First-principles data

LaLiS$_{2}$ [R$\bar{3}$m, No. 166] / r²SCAN+rVV10 / ΔE$_{f}$: -2.09 eV atom⁻¹
Al$_{2}$S$_{3}$ [P3m1, No. 156] / r²SCAN / ΔE$_{f}$: -1.23 eV atom⁻¹ [expt.: Al2S3 (P61): formation enthalpy = -172.9 kcal/mol (298 K, combustion microbomb calorimetry)]
Na$_{6}$OTe$_{2}$ [P$\bar{3}$m1, No. 164] / r²SCAN / net magnetic moment μ: 0.00 μB per atom
KRuF4 [Cmcm] / r²SCAN / largest atomic magnetic moment: 0.64 μ_B / net magnetization: 0.00 T / energy gain of the FM state over the most stable alternative spin configuration: -33 meV per magnetic atom
MnO$_{3}$Pb [P4mm, No. 99] / r²SCAN+U / net magnetic moment μ: 0.60 μB per atom
CrO$_{6}$Sr$_{2}$Tc [Cmc2$_{1}$, No. 36] / r²SCAN+U / mass density: 5.61 g cm⁻³ / energy above the convex hull of competing phases: 64 meV per atom / total density of states (TDOS) at E$_{F}$: 0.37 per eV per atom
GaO [P2$_{1}$/m, No. 11] / r²SCAN / volume: 12.1 Å³/atom
Mg7Rh2Pt2Sb4 [R3m] / a learned potential, on a structure that the potential relaxed and DFT didn't / V$_{MLIP}$ (MLIP-relaxed geometry, not DFT-relaxed): 18.92 Å³/atom / E$_{f}$ (MLIP energy and geometry, not DFT-relaxed): -0.419 eV atom⁻¹ / energy relative to competing phases from a machine-learning potential, on a geometry optimized with the potential but not with DFT: 211 meV per atom
BaF$_{6}$Sr$_{2}$ [Immm, No. 71] / PBE0 / theoretical band-gap energy: 9.55 eV
Y2Co3Zn14 [R-3m] / GGA-PBE / largest atomic magnetic moment: 0.74 μ_B / net magnetization: 0.00 T / absolute value of the spin polarization at E$_{F}$: 0.0 % / energy gain of the FM state over the most stable alternative spin configuration: -3 meV per magnetic atom
Ca$_{2}$Fe$_{3}$O$_{12}$Sr$_{3}$ [P1, No. 1] / r²SCAN+U / volume: 12.2 Å³/atom
Cs2TlCl5 [P4/mmm] / r²SCAN / ΔE$_{f}$: -1.65 eV atom⁻¹